First-principles data

NiCl2 adsorbed on Ni/Si-terminated NiSi(111) precovered with 6.9 Cl per nm² (1.16 nm² cell) was studied in rev-vdW-DF2 (remark: the layer rearranges into a higher form than its reference, and a lower one may exist), where its shortest Ni–Si bond length between adsorbate and surface equals 2.26 Å, its nearest-neighbor distance from adsorbate Ni to surface Ni equals 2.51 Å, its shortest Cl–Ni bond length between adsorbate and surface equals 2.43 Å, its shortest Cl–Si bond length between adsorbate and surface equals 2.14 Å and its largest Ni-Cl bond length inside the adsorbate equals 2.33 Å.
Within rev-vdW-DF2, Ni(tmeda) adsorbed on Si-terminated NiSi2(111) precovered with 5.2 Cl per nm² (1.15 nm² cell, tmeda: tetramethylethylenediamine) is found to have a shortest Ni–Si bond length between adsorbate and surface of 2.30 Å, a nearest-neighbor distance from adsorbate Ni to surface Ni of 2.66 Å, an adsorbate Ni–N bond length of 2.12 Å, a largest C-N bond length inside the adsorbate of 1.50 Å and an intramolecular C–C bond length of the adsorbed species of 1.53 Å.